Simulation summary

We ran r2SCAN+rVV10 with HSE06 band edges on Cu2SiS3 (010) on InSb (110) and found that its valence offset (film less substrate) is -0.572 eV and its conduction offset (film less substrate) is 1.85 eV.
When Tc2MoHf in Fm-3m is calculated with r2SCAN meta-GGA, the density is 12.24 g/cm³, the energy above competing phases is -12 meV/atom, the cohesive energy is 6.45 eV/atom and the states at Fermi level is 0.35 per eV per atom.
We ran r2SCAN+rVV10 on a LaH2 (111)/Ti (0001) junction and found that its work of separation is 2.33 J/m², its shortest distance across is 1.99 Å and its contact potential is -2.09 eV.
When ScN (100) on Zr3GeO8 (001) is calculated with r2SCAN+rVV10 with HSE06 band edges, the valence offset (film less substrate) is 2.95 eV and the conduction offset (film less substrate) is -1.84 eV.
We ran r2SCAN+rVV10 with HSE06 band edges on the Cu2SnTe3 (010)/RbCaF3 (110) interface, fit 4 (remark: this method failed a lab check: a barrier's change between two metals on one substrate) and found that its electron barrier is 3.40 eV and its hole barrier is 5.32 eV.
When Fd-3m La2Zr2O7(110) on I-42d CuGaSe2(110) is calculated with r2SCAN+rVV10 with HSE06 band edges, the valence offset (film less substrate) is -2.58 eV and the conduction offset (film less substrate) is 1.60 eV.
When the interface between Ag (111) and rock salt-type KCl (001) is calculated with r2SCAN+rVV10 with HSE06 band edges, the electron barrier is 3.08 eV.
We ran r2SCAN+rVV10 on a Ni3Sn4 (20-1)/PtS2 (0001) junction (remark: this method failed a lab check: work of separation) and found that its work of separation is 0.797 J/m².
We ran r2SCAN+rVV10 on a rhombohedral Al2O3 (0001)/AgCoO2 (0001) junction and found that its work of separation is 1.03 J/m², its shortest distance across is 2.20 Å and its interface dipole is -0.316 eV.
When F-43m SiGe(110) on Fd-3m Si(100), fit 3 is calculated with r2SCAN+rVV10, the shortest distance across is 2.32 Å.
When the interface between Ag (111) and thortveitite-type Y2Si2O7 (110) is calculated with r2SCAN+rVV10 (remark: this method failed a lab check: a work of adhesion's change between two substrates), the work of separation is 0.700 J/m², the work of adhesion (at most twice the metal's surface energy) is 0.696 J/m² and the contact angle is 116 degrees.
When a NdSF (001)/InN (10-10) junction is calculated with r2SCAN+rVV10, the work of separation is 0.885 J/m², the shortest distance across is 2.49 Å and the interface dipole is 1.59 eV.
When a BaMoO3 (100)/KMgF3 (100) junction is calculated with r2SCAN+rVV10, the shortest distance across is 2.02 Å and the interface dipole is -0.356 eV.
We ran r2SCAN+rVV10 with HSE06 band edges on a vertical MgCl2/PtSe2 heterostructure of monolayers (remark: this method failed a lab check: barrier for holes) and found that its hole barrier from the lower sheet into the upper is 3.41 eV.
We ran r2SCAN+rVV10 with HSE06 band edges on the Zn (0001)/SrWO4 (001) interface (remark: this method failed a lab check: a barrier's change between two metals on one substrate) and found that its electron barrier is 1.31 eV and its hole barrier is 4.64 eV.
When Bi2Sn2O7 (110) on MnS (100) is calculated with r2SCAN+rVV10 with HSE06 band edges, the valence offset (film less substrate) is -2.03 eV and the conduction offset (film less substrate) is -1.33 eV.